DFT-r2SCAN predicts that the Ta_Nb defect in tetragonal NbFeNi₂ (#139) (on 1 of 9 sublattice sites) has a density of states within about 0.4 eV of the Fermi level of 0.640 states/eV per atom, a spin polarisation near the Fermi level of -40.99 %, a net spin moment of the cell of 19.86 μB and a largest spin moment on one atom of 2.526 μB.
TM gives SnGe5 (P3m1) a theoretical gap between filled and empty levels of 0.000 eV.
DFT-PBEsol predicts that hexagonal Y₃Rh₂PdIn₃ (#189) has a density of states within about 0.2 eV of the Fermi level of 0.673 states/eV per atom.
DFT-HSE06 predicts that the Pd_Ag defect (4-fold site) in orthorhombic Sr₂Ag₃InBi₄ (#21) (on 1 of 9 sublattice sites) has a substitution energy of -0.59 eV.
r²SCAN+D3(BJ)-ATM gives cubic Rb₂OsF₆ (#225) an energy of formation of -2.49 eV/atom.
DFT-PBEsol predicts that the (001) surface of Mg6Pt5Ag (P2/m) (6.8 Å film) has a surface energy of 1.34 J/m2.
mBEEF predicts that cubic Zr₂Ag₃PdSn₂ (#224) has a volume of 18.8 Å³/atom.
DFT-r2SCAN predicts that the Cd_Ru defect in cubic NbRu₂Al (#225) (on 1 of 16 sublattice sites) has a substitution energy of 3.16 eV.